Calculated properties

| Formula | System | Functional | Remark | Result |
|---|---|---|---|---|
| 1L-PtSe2 on polar 1L-Al2Se3 (α-In2Se3 type) | (1×1) on (1×1), polar sheet strained to be commensurate, its out-of-plane polarisation away from the PtSe2 stacked on its six-fold coordinated side | r²SCAN+rVV10 | not checked against measurements | valence band offset (PtSe2 VBM minus polar-layer VBM) 0.915 eV; Ev of PtSe2 (vacuum level below the polar layer set to zero) -3.817 eV; E_CBM(PtSe2) − E_CBM(polar layer) 0.607 eV; conduction band minimum of PtSe2 relative to the vacuum level below the polar layer -2.209 eV |
| monolayer SnS2 on a polar monolayer of α-In2Se3-type Al2Se3 | 1×1 on 1×1 cells, the polar layer strained to fit, the polar layer's dipole towards SnS2, which lies on its fourfold side | r²SCAN+rVV10 | not checked against measurements; rough, as the gap is nearly or fully closed | valence band offset (SnS2 VBM minus polar-layer VBM) -1.946 eV; Ev of SnS2 (vacuum level below the polar layer set to zero) -8.550 eV; E_CBM(SnS2) − E_CBM(polar layer) -1.851 eV; conduction band minimum of SnS2 relative to the vacuum level below the polar layer -6.600 eV |